Calculated properties

A Ga atom (bonded to 4 O; 3.35 Å from the defect) at an O vacancy holding two H (charge +2; as one H on metal and a hydroxyl; the missing O was bonded to 2 In and 2 Zn; nearest metals Zn at 1.9 Å, Zn at 2.0 Å, In at 2.3 Å, In at 2.7 Å and Ga at 3.5 Å) in low-density a-InGaZnO4 model with ρ = 5.24 g·cm⁻³ was studied in r2SCAN (remark: such values missed their lab check; a learned potential made the glass), where its NQCC C_Q for Ga-71 equals 12.2 MHz and its EFG asymmetry parameter η equals 0.51.